Calculated properties

r²SCAN run on Pt₂AuGa₂ [P4/mbm, tetragonal] finished: unit-cell parameter a = 7.440 Å, c lattice constant = 2.838 Å, density = 15.36 g/cm³, average distance from each atom to its closest neighbor = 2.610 Å, shortest interatomic distance = 2.552 Å
HSE06 run on Ba5Se3STe [Cm] finished: excess enthalpy over a mechanical mixture of I4/m Ba₅Se₄Te and I4/m Ba₅S₄Te = 2.129 meV/atom
HISS+SOC run on (0 1 0) CsSnFBr₂ surface [P2₁/m, monoclinic], 6.6 Å film (remark: doubtful: the cells may differ in a second way, such as a distortion that only some of them made, so their differences needn't come from the stated change) finished: ionisation energy = 6.67 eV
r²SCAN+rVV10 run on Nb₂Cr₃Al [R3̄m, rhombohedral], neutral Nb vacancy, 24-atom cell, from the pure elements finished: ΔEf = 5.15 eV
PET-OMAD-S (machine-learned potential) run on (112̄0) LaZnSi surface [P6̄m2, hexagonal], 16.7 Å film finished: surface energy σ = 1.08 J/m²
PET-MAD-S 1.6 (machine-learned potential) run on ScZr4N5 [I4/m], (110) surface, 10.1 Å film finished: surface energy σ = 2.40 J/m²
PET-MAD-S 1.6 (machine-learned potential) run on MgPb₃S₄ [R3̄m, rhombohedral] (remark: without LO-TO splitting) finished: highest phonon wavenumber at q = 0 (without LO–TO splitting) = 302 cm⁻¹
HSE06 run on ZrPd₃ [I4/mmm, tetragonal], neutral antisite Pd on the Zr sublattice, 32-atom cell finished: density of states N(E) averaged over approximately EF ± 0.4 eV = 0.298 states/eV per atom
r²SCAN+rVV10 run on Ta₂NbMoSe₈ [P6̄m2, hexagonal], neutral Se vacancy (site 1 of 4), 36-atom cell finished: average displacement of first-nearest-neighbor atoms away from the defect site = 0.091 Å, maximum host-atom displacement = 0.199 Å
HISS run on (0 1 0) MgSnO₂ surface [Ama2, orthorhombic], 9.3 Å film finished: ionisation energy = 4.98 eV
r²SCAN run on (1 0 0) TiRh₂Si surface [I4/mmm, tetragonal], 5.9 Å film finished: density of states N(E) averaged over approximately EF ± 0.2 eV = 0.561 states/eV per atom
GGA-PBEsol run on BaPt₂In [P6₃/mmc, hexagonal] (remark: without LO-TO splitting) finished: highest phonon wavenumber at q = 0 (without LO–TO splitting) = 189 cm⁻¹
GGA-PBEsol run on (112̄0) CdHg₄Se₂Te₃ surface [R3m, rhombohedral], 9.0 Å film finished: ionisation energy = 5.11 eV
r²SCAN+SOC run on Ba4PdSeI2 [P2/m], neutral Se-on-I antisite (site 1 of 2), 32-atom cell, from the pure elements (remark: doubtful: it includes the strain energy of another functional's geometry) finished: ΔEf = -1.03 eV
LDA run on V2Al3 [P4132], (001) surface, 11.6 Å film (remark: doubtful: it includes the strain energy of another functional's geometry) finished: surface energy σ = 1.87 J/m²
r²SCAN+rVV10 run on ZrW₂O₈ (zirconium tungstate) [Pmn2₁, orthorhombic], Hf substituting for Zr, 1 in 4 finished: substitutional energy = -0.23 eV